Calculated properties

DD-PBE0 on HSE06 geometries gives Ti on Hf's site next to interstitial O in monoclinic HfO2 (space group P21/c) (charge -1, spin 1/2, about C1 symmetry, nucleus: O with 3 Hf at 2.04 to 2.15 Å, 2.53 Å from the atom with the most spin) (remark: this charge is never the stable one) a Fermi contact hyperfine coupling a_iso of ¹⁷O of -7.40 MHz, an A_dip(¹⁷O) (A∥ = A_iso + 2A_dip) of -5.82 MHz, an oxygen-17 quadrupole coupling constant (QCC) of 0.98 MHz and a N↑ − N↓ in the atom's Voronoi cell of 0.032 electrons.

ωB97M-V/SMD//B3LYP-D4 gives aqueous-phase rupture of the Ge–Si linkage in GeH(SiH3)2-SiH3, a cluster mimicking SiGe, by OH⁻ in the presence of N(CH3)4⁺ (3 extra explicit H2O, [preassociated etchant] = 1 M, associative alternative to the lowest-energy path found) (remark: this method missed its lab check; the vibrations don't confirm a saddle; ωB97M-V's barriers for Ge and SiGe are far above those from measured etch rates) an overall free-energy barrier ΔG‡ (25 °C, largest climb from the reactants or any earlier minimum) of 119.3 kJ/mol.

PW6B95-D3(BJ)//ωB97X-D3(BJ) predicts that the reactant-side minimum of the gas-phase abstraction Sb(N(CH3)2)3 + Cl = Sb(CH3NCH2)(N(CH3)2)2 + HCl (calculated as a doublet) (remark: not checked against measurements) has a ΔH(298 K) relative to separated reactants of -172.0 kJ/mol.

r²SCAN-D4/SMD//B3LYP-D4 gives the attack of F⁻(aq) that cleaves the Ti–O linkage in TiF3–OSi(OH)3 (a molecular model of titanium silicate) (plus 3 explicit H2O, etchant conc. 1 M, route beginning with attachment of the incoming group to the metal) (remark: this method missed its lab check; the change with temperature is unreliable; the metal has fewer neighbors than in many solids, so may react far more easily than its film; the metal may hold too few waters; ωB97M-V's barriers on metals are below measured ones; forms with a further bridge, which can be much lower, were left out) a log10 of the Eyring rate constant per bond (s⁻¹) at 80 °C and 1 M etchant of 7.5.

RPBE//rev-vdW-DF2 predicts that the reaction N2H4* → NH2NH* + H* on Ir(211) precovered with 1.8 CH2CHCH2 per nm² (1.09 nm² cell) (remark: not checked against measurements) has an energy change of the surface reaction, each species adsorbed on its own of -0.69 eV.

HSE gives a complex of Ag on the Zn site and a Zn monovacancy (Ag_Zn–V_Zn) in wurtzite zinc oxide (space group P63mc) (ground-state configuration in each charge state) (remark: not checked against measurements) a ΔE_f (q = 0) at a hydrostatic volume change ΔV/V_0 = -1.5% of 47 meV, a ΔE_f (q = 0) at a hydrostatic volume change ΔV/V_0 = +1.5% of -74 meV, a strain-induced shift in formation energy under -2% in-plane biaxial strain on (001), charge state q = 0 of 53 meV, a strain-induced shift in formation energy under +2% in-plane biaxial strain on (001), charge state q = 0 of -177 meV, a formation energy at -1% strain under [100] uniaxial stress relative to the unstrained crystal, charge state 0, energetically most favourable orientation of -1 meV and a formation energy at +1% strain under [100] uniaxial stress relative to the unstrained crystal, charge state 0, energetically most favourable orientation of -45 meV.

harmonic transition-state theory on RPBE//rev-vdW-DF2 predicts that the elementary step SiH3N(CH3)2* → SiH2N(CH3)2* + H* on δ-phase Ni2Si(100) in the b < a < c axis setting (Ni termination) with Cl pre-adsorbed at 5.7 per nm² (lateral cell area: 1.05 nm²) (remark: the layer rearranges into a higher form than its reference, and a lower one may exist; it may split as it lands; may be too fast, as any rise to the separated fragments isn't counted) has a log10 of the forward rate constant in s⁻¹ at 200 °C of 12.7, a log10 of the forward rate constant in s⁻¹ at 300 °C of 12.7 and a log10 of the forward rate constant in s⁻¹ at 400 °C of 12.7.

r²SCAN predicts that an O atom (bonded to 1 In and 3 Zn; 3.73 Å from the defect) at interstitial H (charge +1; as a hydroxyl; nearest metals Zn at 2.3 Å, Zn at 2.3 Å, Zn at 2.6 Å, Zn at 2.9 Å and In at 3.0 Å) in amorphous In-Zn mixed oxide with a molar In-to-Zn ratio of 1:1 (remark: not checked against measurements; a learned potential made the glass; without the cell's charged background, about 0.2 eV higher per unit of positive charge; with the core hole its sign may differ) has an initial-state O 1s core-level binding energy shift relative to the O average in the defect-free film of 0.50 eV and an initial-state ΔBE(O 1s) vs. the same atom without the defect of 0.10 eV.

ωB97M-V/SMD//B3LYP-D4 with 12 explicit outer waters gives the aqueous acid–base equilibrium [Hg(C3H3O4)(OH)(H2O)2] ⇌ H⁺ + [Hg(C3H2O4)(OH)(H2O)2]⁻ (ligand, in any protonation state: malonate) (remark: this method missed its lab check; the method's mean absolute error on like measurements is 1.6 log units; a structure keeps a stray imaginary mode) a −log K_a at 25 °C of 4.5 and a standard Gibbs free energy change for the reaction at 25 °C of 25.8 kJ/mol.

r²SCAN ΔSCF on r²SCAN+rVV10 geometries predicts that a C atom (in C3H9OSi; bonded to 3 H and Si) of the adsorbed product of the step O-H* + SiHMe(OEt)2 → O-SiHMe(OEt)* + EtOH on a-SiO2 with OH coverage of 4.1 nm⁻² (adsorbate coverage of 0.69 per nm²) (remark: not checked against measurements; one small patch, and a learned potential made the glass; the surface is metastable, as it has a lower form; the product may have lower forms) has a core-level C 1s binding-energy shift (relative to C bonded to 3 H and Si in gaseous SiHMe(OEt)2) of -0.04 eV, an initial-state part of the C 1s shift (relative to C bonded to 3 H and Si in gaseous SiHMe(OEt)2) of 0.56 eV and a final-state (screening) part of the C 1s shift (relative to C bonded to 3 H and Si in gaseous SiHMe(OEt)2) of -0.60 eV.

r²SCAN+rVV10 gives the reaction N-TiI3* + NH3 → N-TiI2(NH2)* + HI (co-reactant's ligand exchange; following N-H* + TiI4 → N-TiI3* + HI; the grafted Ti is bonded to one N and two NH of the surface) on TiN(111), with a full layer of NH in the places of the next N (0.93 nm² cell) (remark: the reference surface isn't in its lowest form) a formed Ti-N bond length in the final state (FS) of 1.88 angstrom and a formed H-N bond length in the final state (FS) of 1.02 angstrom.

GGA-PBEsol gives Pd diffusion along the Σ11 (113)[1-10] symmetric tilt grain boundary in fcc Rh (remark: the same calculation in r2SCAN missed its lab check) a migration energy of the Pd–vacancy pair on Rh sites along [1-10] of 1.04 eV and a migration energy of the Pd–vacancy pair on Rh sites along [33-2] of 2.01 eV.

DD-RSH-CAM predicts that Pd on Al's site in MgAl2O4 spinel (space group Fd-3m) has an emission bandwidth at 300 K for hole capture by a center of charge -1 of 0.84 eV.

ωB97X-D3(BJ) gives the gas-phase abstraction Ru(CH2CHCH2)2(cod) + CH3 → Ru(cyclo[CH2CH2CHCHCH2CHCHCH])(CH2CHCH2)2 + CH4 (cod: 1,5-cyclooctadiene) an entropy of reaction at 298 K and 1 bar of 17.9 J/(mol K) and a change in zero-point energy on reaction of -0.4 kJ/mol.

DD-PBE0 gives Cl-doped amorphous In-Zn-O (one Cl_O, In:Zn = 2:1) (O site originally coordinated by four In atoms at 2.05, 2.10, 2.20 and 2.34 Å) (remark: a learned potential made the glass; not checked against measurements; one site in one model) a Fermi level, counted upwards from the conduction band minimum, at which the ion takes two electrons and parts into a neutral O vacancy and a distant ion (charge +1) of 0.48 eV.

r²SCAN+rVV10 gives Pca2₁ HfO2 with 3.12% La on cation sites and 1.56% H on anion sites (zero pressure, single Hf31LaO63H SQS realization, uniform (no nucleation or domain walls) switching via Pbcm with through-plane O displacement past the cations) a V‡ per cation site of 32.65 Å3 and a calculated energy band gap (at the transition state) of 4.70 eV.